Calculated properties

| crystal | case | theory | remark | result |
|---|---|---|---|---|
| H-terminated Si(001)-2×1 (except at the reaction site) | reaction SnH3* + H* → SnH2* + H2(g) (elimination from an adsorbed fragment; the group's H leaves with the other site's H) at the two atoms of one dimer (Ge-SnH3 and Ge-H), simulation box cross-sectional area: 2.36 nm2 | r2SCAN+rVV10 | not checked against measurements | reaction barrier 1.72 eV |
| methylated amorphous SiO2 (a model of SiOCH), with 2.8 Si-CH3 and 1.4 OH per nm², carrying the product of O-H* + Ru(dmbd)(CO)3 → O-Ru(CO)3(dmbd·H)* | reaction Ru(CO)3(dmbd·H)* + H2 → RuH(CO)3(dmbd·H)* + H* (with that H on an atom that held the fragment), 1.45 nm² of surface per supercell | r2SCAN+rVV10 | not checked against measurements; one patch of a glass that a learned potential made; the slab may have a lower form | reaction barrier from the adsorbed state 1.21 eV; apparent activation energy relative to the separated reactants 1.14 eV; reaction energy before product desorption, relative to the separated reactants 0.38 eV |
| amorphous MoO3 slab with a surface OH density of 4.1 per nm², modeling the native oxide on molybdenum | reaction O-H* + Mo(NMe2)4 → O-Mo(NMe2)3* + HNMe2 (Mo(NMe2)4 = tetrakis(dimethylamido)molybdenum), 1.46 nm² of surface per supercell | HSE06-D3(BJ)//r2SCAN+rVV10 | r2SCAN+rVV10 missed its lab check on barriers; a higher saddle may lie on the way; a structure isn't fully relaxed; an unconfirmed saddle; one patch of a glass that a learned potential made | reaction barrier from the adsorbed state 1.05 eV; apparent activation energy relative to the separated reactants -2.00 eV |
| H/Si(110) | reaction SiH2(g) + H* → SiH3* (insertion in a surface bond) at a surface Si atom, slab model with a 1.25 nm² lateral cell | r2SCAN+rVV10 | not checked against measurements; no saddle was found; the barrier from the intact adsorbed state is unknown | E_act, measured from the start of the reaction coordinate 0.00 eV |